ScGaN2 (P4/mmm) by DFT-PBE => enthalpy of mixing ΔH$_{mix}$ from the Fm$\bar{3}$m end members ScN and GaN 83.69 meV per atom